NbP (I4_1md), neutral point defect V_Nb, 36-atom cell, P-rich growth conditions
functional: r²SCAN
remark: doubtful: it includes the strain energy of another functional's geometry
defect formation energy: 2.44 eV

In3P2As (P3m1), neutral point defect V_As, 24-atom supercell, elemental reference states
functional: r²SCAN
remark: doubtful
defect formation energy: 2.78 eV

Sn4Ge3Si5 (Cm), neutral point defect Ge_Si (site 2 of 5), 36-atom supercell, elemental reference states
functional: r²SCAN
remark: doubtful: it includes the strain energy of another functional's geometry
defect formation energy: -0.18 eV

Pb3Ti2SnO9 (Pm), neutral O vacancy (site 5 of 9), 30-atom cell, from the pure elements
functional: vdW-DF-C09
remark: doubtful: it includes the strain energy of another functional's geometry
defect formation energy: 5.38 eV

WTi2VO8 (Cmm2), neutral point defect v_Ti (site 1 of 2), 24-atom supercell, elemental reference states
functional: LDA
remark: doubtful: it includes the strain energy of another functional's geometry
defect formation energy: 5.41 eV

AuCuSn2 (R3), neutral point defect V_Cu (site 2 of 3), 24-atom supercell, elemental reference states
functional: PBE
defect formation energy: 0.34 eV

MgZn7O8 (P3m1), neutral point defect H_i, 48-atom supercell, elemental reference states
functional: r²SCAN
remark: doubtful: it includes the strain energy of another functional's geometry
defect formation energy: 1.62 eV

InAl2N3 (P3m1), neutral point defect V_Al (site 4 of 4), 36-atom supercell, elemental reference states
functional: r²SCAN
remark: doubtful: it includes the strain energy of another functional's geometry
defect formation energy: 8.77 eV

ZnIn2GeO6 (R-3), neutral point defect In_Zn, 40-atom supercell, elemental reference states
functional: PW91
remark: doubtful: it includes the strain energy of another functional's geometry
defect formation energy: 0.96 eV

Se5S (C2), neutral point defect V_Se (site 3 of 3), 36-atom cell, Se-rich growth conditions
functional: revPBE+D3(BJ)
remark: doubtful: it includes the strain energy of another functional's geometry
defect formation energy: 1.51 eV

Ta2NbN3 (P-6), neutral point defect V_N, 36-atom supercell, elemental reference states
functional: PBEsol
defect formation energy: 3.63 eV

tetragonal CsAuCl3 perovskite, neutral point defect V_Cl (site 1 of 2), 30-atom supercell, elemental reference states
functional: PBE
remark: doubtful: it includes the strain energy of another functional's geometry
defect formation energy: 1.61 eV